Simulation summary

r2SCAN + spin-orbit coupling gives p-type conduction in ordered Na0.5Li0.5YF4 in Cmcm (remark: The holes are so heavy that they may hop rather than move in bands, which the calculation assumes) a thermopower S with 1e+18 carriers/cm³ at 600 K of 837 μV K⁻¹, a thermopower S with 1e+19 carriers/cm³ at 600 K of 638 μV K⁻¹, a thermopower S with 1e+20 carriers/cm³ at 600 K of 440 μV K⁻¹ and a thermopower S with 1e+21 carriers/cm³ at 600 K of 246 μV K⁻¹.
r2SCAN + spin-orbit coupling gives p-type conduction in Y2Ru3Ge5 in Ibam (remark: The undoped crystal's own electrons and holes change the coefficient by 10 μV/K or more up to 10²⁰ per cm³ at 300 K, up to 10²¹ at 600 K and up to 10²¹ at 900 K, and the second set's often at heavier doping and lower temperature too. Those values hang on the overlap, and on giving electrons and holes the same relaxation time. HSE06 gives these bands no gap) a thermopower S with 1e+18 carriers/cm³ at 600 K of 9 μV K⁻¹, a thermopower S with 1e+19 carriers/cm³ at 600 K of 10 μV K⁻¹, a thermopower S with 1e+20 carriers/cm³ at 600 K of 14 μV K⁻¹ and a thermopower S with 1e+21 carriers/cm³ at 600 K of 29 μV K⁻¹.
HSE06 + spin-orbit coupling gives electrons in Al7S10 in R32 a thermopower S with 1e+18 carriers/cm³ at 600 K of -643 μV K⁻¹, a thermopower S with 1e+19 carriers/cm³ at 600 K of -445 μV K⁻¹, a thermopower S with 1e+20 carriers/cm³ at 600 K of -248 μV K⁻¹ and a thermopower S with 1e+21 carriers/cm³ at 600 K of -64 μV K⁻¹.
HSE06 + spin-orbit coupling gives holes in Ag2MgSiSe3S in Cm a thermopower S with 1e+18 carriers/cm³ at 600 K of 678 μV K⁻¹, a thermopower S with 1e+19 carriers/cm³ at 600 K of 480 μV K⁻¹, a thermopower S with 1e+20 carriers/cm³ at 600 K of 286 μV K⁻¹ and a thermopower S with 1e+21 carriers/cm³ at 600 K of 116 μV K⁻¹.
HSE06 + spin-orbit coupling predicts that negative charge carriers (e⁻) in KAg2SbS4 in I-42m has a thermopower S with 1e+18 carriers/cm³ at 600 K of -418 μV K⁻¹, a thermopower S with 1e+19 carriers/cm³ at 600 K of -227 μV K⁻¹ and a thermopower S with 1e+20 carriers/cm³ at 600 K of -78 μV K⁻¹.
r2SCAN + spin-orbit coupling gives p-type conduction in LiCaN in Pnma a thermopower S with 1e+18 carriers/cm³ at 600 K of 817 μV K⁻¹, a thermopower S with 1e+19 carriers/cm³ at 600 K of 618 μV K⁻¹, a thermopower S with 1e+20 carriers/cm³ at 600 K of 422 μV K⁻¹ and a thermopower S with 1e+21 carriers/cm³ at 600 K of 236 μV K⁻¹.
HSE06 + spin-orbit coupling gives electrons in Y3WB7 in Cmcm a thermopower S with 1e+18 carriers/cm³ at 600 K of -15 μV K⁻¹, a thermopower S with 1e+19 carriers/cm³ at 600 K of -16 μV K⁻¹, a thermopower S with 1e+20 carriers/cm³ at 600 K of -23 μV K⁻¹ and a thermopower S with 1e+21 carriers/cm³ at 600 K of -48 μV K⁻¹.
HSE06 + spin-orbit coupling predicts that holes in VRuAs in F-43m has a thermopower S with 1e+18 carriers/cm³ at 600 K of 712 μV K⁻¹, a thermopower S with 1e+19 carriers/cm³ at 600 K of 514 μV K⁻¹, a thermopower S with 1e+20 carriers/cm³ at 600 K of 318 μV K⁻¹ and a thermopower S with 1e+21 carriers/cm³ at 600 K of 140 μV K⁻¹.
HSE06 + spin-orbit coupling predicts that negative charge carriers (e⁻) in CuPt2S4 in P2/m has a thermopower S with 1e+18 carriers/cm³ at 600 K of -564 μV K⁻¹, a thermopower S with 1e+19 carriers/cm³ at 600 K of -373 μV K⁻¹, a thermopower S with 1e+20 carriers/cm³ at 600 K of -215 μV K⁻¹ and a thermopower S with 1e+21 carriers/cm³ at 600 K of -99 μV K⁻¹.
HSE06 + spin-orbit coupling predicts that negative charge carriers (e⁻) in CdI2-type magnesium iodide has a thermopower S with 1e+18 carriers/cm³ at 600 K of -662 μV K⁻¹, a thermopower S with 1e+19 carriers/cm³ at 600 K of -464 μV K⁻¹, a thermopower S with 1e+20 carriers/cm³ at 600 K of -269 μV K⁻¹ and a thermopower S with 1e+21 carriers/cm³ at 600 K of -94 μV K⁻¹.
r2SCAN + spin-orbit coupling predicts that holes in ThSe2 in Pnma (remark: The undoped crystal's own electrons and holes change the coefficient by 10 μV/K or more up to 10¹⁸ per cm³ at 900 K, and the second set's often at heavier doping and lower temperature too. Those values hang on the gap, and on giving electrons and holes the same relaxation time. r2SCAN usually makes a gap too narrow. HSE06 gives these bands a gap of 1.03 eV) has a thermopower S with 1e+18 carriers/cm³ at 600 K of 570 μV K⁻¹, a thermopower S with 1e+19 carriers/cm³ at 600 K of 377 μV K⁻¹, a thermopower S with 1e+20 carriers/cm³ at 600 K of 211 μV K⁻¹ and a thermopower S with 1e+21 carriers/cm³ at 600 K of 87 μV K⁻¹.
r2SCAN + spin-orbit coupling gives p-type conduction in Ga2Ti2O7 in P21/c a thermopower S with 1e+18 carriers/cm³ at 600 K of 702 μV K⁻¹, a thermopower S with 1e+19 carriers/cm³ at 600 K of 504 μV K⁻¹, a thermopower S with 1e+20 carriers/cm³ at 600 K of 309 μV K⁻¹ and a thermopower S with 1e+21 carriers/cm³ at 600 K of 135 μV K⁻¹.
r2SCAN + spin-orbit coupling predicts that holes in anti-Ruddlesden-Popper Ba4Sb2O in I4/mmm (remark: The undoped crystal's own electrons and holes change the coefficient by 10 μV/K or more up to 10¹⁸ per cm³ at 900 K, and the second set's often at heavier doping and lower temperature too. Those values hang on the gap, and on giving electrons and holes the same relaxation time. r2SCAN usually makes a gap too narrow. HSE06 gives these bands a gap of 0.95 eV) has a thermopower S with 1e+18 carriers/cm³ at 600 K of 497 μV K⁻¹, a thermopower S with 1e+19 carriers/cm³ at 600 K of 303 μV K⁻¹, a thermopower S with 1e+20 carriers/cm³ at 600 K of 136 μV K⁻¹ and a thermopower S with 1e+21 carriers/cm³ at 600 K of 62 μV K⁻¹.
HSE06 + spin-orbit coupling predicts that holes in Ca4LaO(BO3)3 in Cm has a thermopower S with 1e+18 carriers/cm³ at 600 K of 688 μV K⁻¹, a thermopower S with 1e+19 carriers/cm³ at 600 K of 490 μV K⁻¹, a thermopower S with 1e+20 carriers/cm³ at 600 K of 294 μV K⁻¹ and a thermopower S with 1e+21 carriers/cm³ at 600 K of 114 μV K⁻¹.
r2SCAN + spin-orbit coupling predicts that p-type conduction in La2Zr2O5Se2 in I4/mmm has a thermopower S with 1e+18 carriers/cm³ at 600 K of 543 μV K⁻¹, a thermopower S with 1e+19 carriers/cm³ at 600 K of 345 μV K⁻¹, a thermopower S with 1e+20 carriers/cm³ at 600 K of 158 μV K⁻¹ and a thermopower S with 1e+21 carriers/cm³ at 600 K of 66 μV K⁻¹.
HSE06 + spin-orbit coupling predicts that p-type conduction in barium zirconium borate in R-3c has a thermopower S with 1e+18 carriers/cm³ at 600 K of 728 μV K⁻¹, a thermopower S with 1e+19 carriers/cm³ at 600 K of 530 μV K⁻¹, a thermopower S with 1e+20 carriers/cm³ at 600 K of 333 μV K⁻¹ and a thermopower S with 1e+21 carriers/cm³ at 600 K of 146 μV K⁻¹.